First-principles data

At the r²SCAN level, VNiP2 (Pnma) shows an avg. Im ε_inter for λ from 800 to 2500 nm of 31.
At the r2SCAN+rVV10 level, NaTe6 (C2/c) shows a ΔE_f of -0.2 eV per atom.
At the r²SCAN level, VCuF6 (I4/mmm) shows a density of states effective mass for electrons of 2.6 m0, an electron effective density of states (Nc) at room temperature of 1.1e+20 cm^-3, an energy of the next same-spin conduction band above the lowest conduction band of 0.70 eV, an energy offset to the CBM of the other spin channel of 1.50 eV, a hole effective mass of 6.3 m0 and a density-of-states mass m_d* for holes of 7.3 m0.
According to r²SCAN, Ag2NO3Br (Pnma) has a m_h* (∥ b) of 1.6 m0, a hole effective mass along the a axis of 4.7 m0 and a hole effective mass along the c axis of 7.2 m0.
At the r2SCAN+rVV10 level, Pb2InI5 (I4/mcm) shows a mean atomic volume of 37 Å^3/atom.
According to r2SCAN+rVV10, HfCrSe4 (P2/m) has a nearest-neighbour Cr–Se distance of 2.53 Å and a nearest-neighbour Hf–Se distance of 2.63 Å.
According to r²SCAN, NiCa3C4 (C2/m) has a volume-normalised absorption cross-section of a small spherical particle in water over 400–700 nm of 17 μm²/μm³ and a volume-normalised absorption cross-section of a small spherical particle in water over 700–1350 nm of 14 μm²/μm³.
At the r2SCAN shifted to the HSE06 gap level, RbBiS2O8 (R-3) shows a n_⊥c (λ = 589 nm) of 1.74 and a RI at 589 nm (along c) of 1.76.
According to r²SCAN, AlAu6AgSr2 (C2/m) has a mean atomic volume of 24 Å^3/atom.
According to r²SCAN, Pd6HfMg (P4/mmm) has an interband imaginary permittivity ε″ at 0.5 eV of 28, an interband imaginary permittivity ε″ at 0.75 eV of 14, an interband imaginary permittivity ε″ at 1 eV of 13, an interband imaginary permittivity ε″ at 1.25 eV of 11, an interband imaginary permittivity ε″ at 1.5 eV of 13 and an interband imaginary permittivity ε″ at 2 eV of 26.
At the r²SCAN level, AuBiSr2O6 (C2/m) shows a m_e* at 11° from a of 1.4 m0, an effective electron mass in the b direction of 1.9 m0 and an electron effective mass m_e* at 11° from the (001) normal of 2.6 m0.
According to r²SCAN, TiTaP3O12 (R3c) has a G-modulus of 47.4 GPa, an elastic modulus of 123 GPa, a Poisson's ratio (μ) of 0.30, a D_calc of 3.61 g/cc, a bulk modulus of 78.2 GPa and an A_U of 2.3.
At the r²SCAN level, Mg5VRh6 (Cmmm) shows a reflectance at a wavelength of 450 nm of 62 %, a reflectance at a wavelength of 550 nm of 61 %, a reflectance at a wavelength of 633 nm of 59 % and a reflectance at a wavelength of 650 nm of 59 %.
According to r2SCAN+U, potassium nickel trichloride (P6_3/mmc) has a ⟨μ_spin(Ni)⟩ including induced moments of 2 Bohr magnetons.
At the r²SCAN level, HgB4O7 (Pmn21) shows a density of states effective mass for electrons of 0.72 m0, an electron effective density of states (Nc) at room temperature of 1.5e+19 cm^-3, a ΔE to next CB of 0.40 eV, a hole effective mass of 3.7 m0, a density-of-states mass m_d* for holes of 7.6 m0 and a N_V (300 K) of 5.3e+20 cm^-3.
At the r2SCAN+rVV10 level, selenium (Cc) shows an average electron effective mass of 0.66 m0.